DFT results

Q: What does r²SCAN+U give for Cr5O12 in Pbcn?
A: The calculated bandgap is 1.89 eV.

Q: What does r²SCAN give for CaMo2S3 in P-1?
A: The calculated bandgap is 1.27 eV.

Task: estimate the HSE result for SrMgSbCl in P63mc.
Answer: calculated bandgap 2.31 eV

Q: What does HSE give for CaCu3O4 in Pm-3n?
A: The calculated bandgap is 2.38 eV.

Task: estimate the HSE result for Ga3Al5O12 in Cm.
Answer: calculated bandgap 5.40 eV

Q: What does r²SCAN+rVV10 give for CsC5 in C2/m?
A: The calculated bandgap is 0.00 eV.

Q: What does DD-r²SCANH give for NaSiB3 in R-3m?
A: The calculated bandgap is 3.57 eV.

Task: estimate the r²SCAN result for K2MoO4 in Fd-3m.
Answer: calculated bandgap 5.02 eV

Q: What does HSE give for Fe2O3 in C2/m?
A: The calculated bandgap is 3.16 eV.
Measurements on Fe2O3 (α, R-3c) find a band gap of 2.2 eV (pure).

Task: estimate the r²SCAN+rVV10 result for SrTh3Sb2 in P4/nmm.
Answer: calculated bandgap 0.00 eV

Q: What does GGA-PBEsol give for Li2B4N5H in Pnma?
A: The calculated bandgap is 3.38 eV.

Q: What does HSE give for CaSF in Cmce?
A: The calculated bandgap is 2.42 eV.

Task: estimate the r²SCAN result for NaCd2Ta2N5 in Cmc21.
Answer: calculated bandgap 2.14 eV

Task: estimate the HSE result for ZnBe3Te4 in P-43m.
Answer: calculated bandgap 2.70 eV

Task: estimate the an optimally tuned hybrid with spin-orbit coupling result for calcite-type InBO3 in R-3c.
Answer: calculated bandgap 5.90 eV
Experiment gives InBO3 (R-3c) a band gap of 5.3 eV (calcite type, powder).

Task: estimate the DD-r²SCANH with spin-orbit coupling result for CuZn2ScO4 in P-3m1.
Answer: calculated bandgap 3.46 eV

Q: What does r²SCAN give for BaIr2B2 in I4/mmm?
A: The calculated bandgap is 0.00 eV.

Q: What does HSE give for BiInO3 in Pnma?
A: The calculated bandgap is 3.18 eV.

Q: What does r²SCAN+rVV10 give for MgCd2ZnS4 in I-4?
A: The calculated bandgap is 2.31 eV.

Q: What does G0W0 with spin-orbit coupling give for SnSi23 in P3m1?
A: The calculated bandgap is 1.15 eV.

Q: What does HSE give for Co2Te3O12 in Cmm2?
A: The calculated bandgap is 1.70 eV.

Task: estimate the HSE06+D3 result for SnO in Cmcm.
Answer: calculated bandgap 1.38 eV
Experiment gives SnO (P4/nmm) a band gap of 0.7 eV (indirect, approximate).

Task: estimate the HSE result for K3Cu2GeP3 in Cmcm.
Answer: calculated bandgap 0.33 eV

Q: What does DD-RSH-CAM with spin-orbit coupling give for Mg2SeS in R-3m?
A: The calculated bandgap is 3.28 eV.

Q: What does r²SCAN+rVV10 give for Na3ScCl6 in P63/mcm?
A: The calculated bandgap is 3.80 eV.

Task: estimate the r²SCAN+rVV10 result for beta′-AgCd.
Answer: calculated bandgap 0.00 eV
Measurements on AgCd (Pm-3m) find a band gap of 0 eV (metallic, no gap).

Q: What does HSE give for HfZrO4 in P21/c?
A: The calculated bandgap is 5.35 eV.

Q: What does HSE give for RbAc4Sb3S2 in R3m?
A: The calculated bandgap is 0.59 eV.

Q: What does DD-r²SCANH with spin-orbit coupling give for GaTe in P-3m1?
A: The calculated bandgap is 1.05 eV.
As measured, GaTe (C2/m) has a band gap of 1.66 eV (298 K).

Q: What does DD-RSH-CAM with spin-orbit coupling give for Mg2Hg8SeS9 in P-4?
A: The calculated bandgap is 1.34 eV.

Task: estimate the GW (G0W0@r²SCAN) result for Lu2W3O12 in R-3c (start: r²SCAN).
Answer: calculated bandgap 7.62 eV

Task: estimate the DD-RSH-CAM with spin-orbit coupling result for InAlSb2 in P-4m2.
Answer: calculated bandgap 1.12 eV